{"formula": "Ba3Au2Ge4", "sg": "C2/m", "xc": "LDA", "near-Fermi-level density of states (DOS, window half-width ≈ 0.4 eV) [states/eV per atom]": 0.502}
{"formula": "CaTl₃(311) surface", "sg": "Pm3̄m, cubic", "case": "d_slab = 5.7 Å", "xc": "PET-OMat-S (machine-learned potential)", "remark": "doubtful: the cells may differ in a second way, such as a distortion that only some of them made, so their differences needn't come from the stated change", "surface energy [J/m2]": 0.41}
{"formula": "Cu3SbS4", "sg": "Pmn21", "case": "Hg substituting for Cu (site 1 of 2), 1 in 12", "xc": "BEEF-vdW", "remark": "doubtful: it includes the strain energy of another functional's geometry", "ΔE_sub [eV]": 0.75}
{"formula": "VTa₄NbC₆", "sg": "P3m1, trigonal", "case": "neutral vacancy on the tantalum sublattice (site 1 of 4), 48-atom simulation cell, with respect to the elemental phases", "xc": "r²SCAN+SOC", "remark": "doubtful: it includes the strain energy of another functional's geometry", "ΔEf [eV]": 4.68}